Crystal & Symmetry & Theory & G-modulus [GPa] & Young's modulus (Y) [GPa] \\
\hline
BaC$_2$ & No. 63 & r2SCAN meta-GGA & 37 & 96 \\
Sn$_2$Fe$_4$NbTi & No. 123 & GGA-PBEsol & 80 & 211 \\